First-principles data

La2Ni2Au (space group Cmmm)
functional: PET-OMat-S (machine-learned potential)
bulk elastic modulus: 71 GPa

Ta2Mo2CN (space group P-3m1), B_C center, 1 in 4
functional: r2SCAN
energy of substitution: 0.37 eV